Simulation summary

We ran ωB97M-V//r2SCAN+rVV10 on the etch step CF4(g) → CF3 (on 1 O) + F (on 1 Hf) (CF4 breaking its C-F bond) on clean m-HfO2(-111) (1.31 nm² cell) (remark: not checked against measurements) and found that its pre-reaction adsorption energy, negative for a bound state is -0.42 eV and its reaction energy relative to the separated reactants is -2.24 eV.

When the reaction GeH4(g) + Cl* → H* + GeH3Cl(g) (exchange with a surface group; the two bonds swap partners) at a surface Si atom on biaxially strained Cl-covered Si(001)-(2×1), ε = +3.0% (2.51 nm² cell) is calculated with rev-vdW-DF2//r2SCAN+rVV10 (remark: not checked against measurements), the adsorption energy prior to reaction, negative for binding is -0.11 eV, the reaction energy after desorption of the gaseous product, relative to the separated reactants is 0.27 eV, the E(adsorbed products) − E(separated reactants), before desorption is 0.11 eV and the desorption energy E_des (gaseous product) is 0.15 eV.

We ran rev-vdW-DF2//r2SCAN+rVV10 on the reaction SiCl2(g) + CH3* → CH2(SiHCl2)* (insertion in a surface bond) at a surface C atom at a step's edge on otherwise hydrogen-covered (0001) face of 4H-SiC with bilayer steps (a neighbouring C bears H, 2.62 nm² cell) (remark: not checked against measurements) and found that its adsorption energy prior to reaction, negative for binding is -0.46 eV and its reaction energy from separated reactants to product is -1.29 eV.

We ran r2SCAN+rVV10 on the etch step (*Si)Ge(OH)3 + H2O(g) → *SiH + Ge(OH)4(g) (H2O breaking the last Ge-Si back bond; once the site has reacted with 2 H2O) on H-terminated Si0.5Ge0.5(100)-(2×1) with one H per dimer atom (at the Ge that starts bonded to O at 1.78, O at 1.79, O at 1.80 and Si at 2.39 Å, whose 2.39 Å bond breaks, 1.22 nm² cell) (remark: not checked against measurements; one random arrangement of the alloy) and found that its pre-reaction adsorption energy (negative = favorable) is -0.49 eV.